Computed values

Al substituting for Si (Al(Si)) in monoclinic Ir3Si5 in P2_1/c (at (0.14, 0.11, 0.89), Wyckoff 4e, for the growth condition that minimizes the defect's E_f) was studied in r²SCAN with HSE06 band edges, where its formation energy with Fermi level at valence band top (charge 0) equals 0.55 eV and its formation energy with Fermi level at valence band top (charge -1) equals 0.57 eV.